Within DFT (r2SCAN), fcc iridium (at 600 kelvin) is found to have a median free path (heat carriers) of 23 nm, a median speed (heat carriers) of 2.1 km/s and a median lifetime (heat carriers) of 9.2 ps. Ba2ZnB2O6 [R-3m] was studied in DFT (r2SCAN), where its highest phonon frequency equals 1323 cm-1, its highest longitudinal phonon frequency at gamma equals 1323 cm-1, its mean phonon frequency equals 436 cm-1, its Debye temperature of the mean phonon frequency equals 837 K, its widest phonon gap equals 233 cm-1 and its zero point energy equals 81.2 meV/atom. Electrons as charge carriers in bismuth niobium oxide BiNb3O9 [P21/m] was studied in r2SCAN + spin-orbit coupling, where its Seebeck coefficient at 300 K (doping 1e+18 per cm³) equals -599 μV/K, its Seebeck coefficient at 300 K (doping 1e+19 per cm³) equals -403 μV/K, its Seebeck coefficient at 300 K (doping 1e+20 per cm³) equals -219 μV/K and its Seebeck coefficient at 300 K (doping 1e+21 per cm³) equals -79 μV/K. KYSiS4 [P21] was studied in DFT (r2SCAN), where its strongest infrared line equals 563 cm-1, its strongest infrared line's intensity equals 483 km/mol, its total infrared intensity equals 2347 km/mol and its highest polar longitudinal frequency equals 594 cm-1. Within DFT (r2SCAN), Zn2GaTaN4 [Pmn21] is found to have a highest polar longitudinal frequency of 825 cm-1. cubic caesium manganese fluoride [Pm-3m] was studied in r2SCAN+U and HSE06, where its strongest infrared line equals 197 cm-1, its strongest infrared line's intensity equals 762 km/mol, its total infrared intensity equals 1155 km/mol and its highest polar longitudinal frequency equals 402 cm-1. the mercury aluminum sulfide HgAl2S4 [I-4] was studied in DFT (r2SCAN), where its highest polar longitudinal frequency equals 494 cm-1. Positive charge carriers (holes) in calcium bismuth tin oxide CaBi2SnO6 [R3] was studied in r2SCAN + spin-orbit coupling (remark: The holes are so heavy that they may hop rather than move in bands, which the calculation assumes), where its Seebeck coefficient at 300 K (doping 1e+18 per cm³) equals 791 μV/K, its Seebeck coefficient at 300 K (doping 1e+19 per cm³) equals 593 μV/K, its Seebeck coefficient at 300 K (doping 1e+20 per cm³) equals 394 μV/K and its Seebeck coefficient at 300 K (doping 1e+21 per cm³) equals 190 μV/K. Within HSE06 + spin-orbit coupling, positive charge carriers (holes) in magnesium titanium rhodium boride Mg2TiRh5B2 [P4/mbm] is found to have a Seebeck coefficient at 600 K (doping 1e+18 per cm³) of 1 μV/K, a Seebeck coefficient at 600 K (doping 1e+19 per cm³) of 1 μV/K, a Seebeck coefficient at 600 K (doping 1e+20 per cm³) of 1 μV/K and a Seebeck coefficient at 600 K (doping 1e+21 per cm³) of -1 μV/K. Within DFT (r2SCAN), the copper mercury oxide Cu2HgO4 [I41/amd] is found to have a nearest neighbours (Cu–O) of 1.83 Å and a nearest neighbours (Hg–O) of 2.24 Å. the magnesium zirconium nitride Mg4ZrN4 [P-1] was studied in DFT (r2SCAN), where its energy above hull equals 115 meV/atom, its cohesive energy equals 4.63 eV/atom and its density equals 3.53 g/cm³. Within r2SCAN + spin-orbit coupling, lead monoselenide [P63mc] (remark: The undoped crystal's own electrons and holes change the coefficient by 10 μV/K or more up to 10¹⁸ per cm³ at 300 K, up to 10¹⁹ at 600 K and up to 10²⁰ at 900 K, and the second set's often at heavier doping and lower temperature too. Those values, of which some even have their sign reversed, hang on the gap, and on giving electrons and holes the same relaxation time. r2SCAN usually makes a gap too narrow. HSE06 gives these bands a gap of 0.11 eV) is found to have a undoped conductivity over relaxation time (300 K) of 0.72 ×10¹⁸ per Ω m s, a undoped conductivity over relaxation time (600 K) of 3.0 ×10¹⁸ per Ω m s and a undoped conductivity over relaxation time (900 K) of 6.8 ×10¹⁸ per Ω m s.